DFT results

Zr6MnIn2 [P-62m], neutral Zr interstitial, 27 atoms per supercell, pure elements as reference | r²SCAN | formation enthalpy: 3.09 eV
TiMoGe [Pnma] | rVV10 | electronic density of states near the Fermi level (within about 0.4 eV): 0.560 states/eV per atom